aqueous Al(OH)2(H2O)-SbH2, before any attack on the bond shown by the dash
functional: ωB97M-V/SMD//B3LYP-D4
Al-Sb Wiberg bond order (bond to the leaving group): 0.86
intrinsic atomic orbital charge on the central Al: 1.28 e
intrinsic atomic orbital charge on the leaving Sb: -0.09 e
HOMO energy: -8.032 eV
LUMO energy (may be a diffuse state): 0.600 eV

third transition state in the aqueous oxidation of the Al-Sb bond of Al(OH)2(H2O)-SbH2 (a cluster model of AlSb) by H2O2, 3 further explicit waters, etchant at 1 mol/L, multistep oxidation; at this point: Sb-O forms, Al-Sb breaks, O-O breaks and H transfer
functional: ωB97M-V/SMD//B3LYP-D4
Al-Sb Wiberg bond order (bond to the leaving group): 0.61
intrinsic atomic orbital charge on the central Al: 1.29 e
intrinsic atomic orbital charge on the leaving Sb: -0.13 e

first saddle point on the reaction path for Al–Sb bond rupture by HCl in water-solvated Al(OH)2(H2O)-SbH2 (cluster model for AlSb), 3 further explicit waters, etchant at 1 mol/L, its parts already together, a path on which the metal first binds the new group; at this point: Al-Cl forms
functional: ωB97M-V/SMD//B3LYP-D4
Al-Sb Wiberg bond order (bond to the leaving group): 0.93
intrinsic atomic orbital charge on the central Al: 1.17 e
intrinsic atomic orbital charge on the leaving Sb: -0.01 e
Al-Cl Wiberg bond order (forming bond): 0.23

first saddle point along the reaction coordinate for Al–Sb cleavage by OH⁻ in water (AlSb modeled as an Al(OH)2(H2O)-SbH2 cluster), 3 further explicit waters, etchant at 1 mol/L, hydrolysis; at this point: Al-Sb breaks
functional: ωB97M-V/SMD//B3LYP-D4
Al-Sb Wiberg bond order (bond to the leaving group): 0.24
intrinsic atomic orbital charge on the central Al: 1.44 e
intrinsic atomic orbital charge on the leaving Sb: -0.51 e

first intermediate in the cleavage of the Al–Sb bond of the AlSb cluster model Al(OH)2(H2O)-SbH2 by HCl in aqueous solution, 3 further explicit waters, etchant at 1 mol/L, its parts already together, a path on which the metal first binds the new group; at this point: with the bond whole and a new group other than water on the metal
functional: ωB97M-V/SMD//B3LYP-D4
Al-Sb Wiberg bond order (bond to the leaving group): 0.91
intrinsic atomic orbital charge on the central Al: 1.09 e
intrinsic atomic orbital charge on the leaving Sb: -0.03 e
Al-Cl Wiberg bond order (new bond): 0.71